low-density non-crystalline InGaZnO₄ (mass density 5.53 g/cm³), Zn atom (bonded to 4 O; 3.04 Å from the defect) at an O vacancy holding one H (charge -1; as H on metal; the missing O was bonded to 2 In and 1 Ga; nearest metals Ga at 2.0 Å, In at 2.6 Å, In at 2.9 Å, Ga at 2.9 Å and Zn at 3.3 Å) by r²SCAN (remark: not checked against measurements; a learned potential made the glass; metals trap two of the electrons, and in HSE06 such forms are almost never as stable as charge +1; without the cell's charged background, about 0.2 eV higher per unit of positive charge; with the core hole its sign may differ) -> initial-state Zn 1s binding-energy shift (relative to its element's mean in the defect-free film) -0.06 eV, initial-state Zn 1s binding-energy shift (relative to the same atom without the defect) -0.08 eV